Simulation summary

According to BEEF-vdW, ZrNb₂Si₂C₅ (P3m1) (P3m1 ordered phase, 10% dissimilar pairs) has an electronic DOS in a window of about ±0.4 eV centered on the Fermi energy of 0.319 states/eV per atom.
According to r2SCAN+D3(BJ), C₁₀H₆As₄O₄ (Fmmm) has an electronic DOS in a window of about ±0.4 eV centered on the Fermi energy of 0.052 states/eV per atom.
According to r2SCAN meta-GGA, Mo4Co2NiAg (Pmm2) has an electronic DOS in a window of about ±0.4 eV centered on the Fermi energy of 0.834 states/eV per atom.
At the r2SCAN meta-GGA level, Zr₂Si (dizirconium silicide) (Pnma) ((001) in-plane biaxial strain of +2.4%) shows an electronic DOS in a window of about ±0.4 eV centered on the Fermi energy of 0.807 states/eV per atom, an E(ε) − E(0) of 12.58 meV atom⁻¹ and an average in-plane normal stress (+ tensile, − compressive) of 4.310 GPa.
According to mTASK, Sn3SSe3Te2 (P3m1) (P3m1 order with 12% unlike pairs) has an electronic DOS in a window of about ±0.4 eV centered on the Fermi energy of 0.153 states/eV per atom.
At the HSE06 hybrid DFT level, Ti₂WCN₂ (I4mm) (at 8 gigapascals) shows an electronic DOS in a window of about ±0.4 eV centered on the Fermi energy of 0.286 states/eV per atom.
At the DFT (PBEsol) level, BaCaPb₄ (Pnma) ((010) in-plane biaxial strain of +1.5%) shows an electronic DOS in a window of about ±0.4 eV centered on the Fermi energy of 0.532 states/eV per atom, an E(ε) − E(0) of 3.172 meV atom⁻¹ and an average in-plane normal stress (+ tensile, − compressive) of 0.934 GPa.
According to DFT (PBEsol), In5GaTe8 (I-4) (at 0.5 GPa) has an electronic DOS in a window of about ±0.4 eV centered on the Fermi energy of 0.267 states/eV per atom.
According to r2SCAN meta-GGA, MnCu₂ (Pnma) has an electronic DOS in a window of about ±0.4 eV centered on the Fermi energy of 0.475 states/eV per atom and a largest atomic spin magnetic moment of 3.667 μB.
At the DFT-LDA level, TiRhPtZn (I-4m2) shows an electronic DOS in a window of about ±0.4 eV centered on the Fermi energy of 0.607 states/eV per atom.
At the r2SCAN meta-GGA level, TiNbC (P3̄m1) (P3̄m1 ordered phase, 12% dissimilar pairs) shows an electronic DOS in a window of about ±0.4 eV centered on the Fermi energy of 0.676 states/eV per atom.
According to r2SCAN+D3(BJ), TaMo₃Se₆Te₂ (Cm) (under uniaxial strain of +2% in the [100] direction) has an electronic DOS in a window of about ±0.4 eV centered on the Fermi energy of 0.376 states/eV per atom, an E(ε) − E(0) of 1.107 meV atom⁻¹ and a uniaxial normal stress (compression negative) of 0.770 GPa.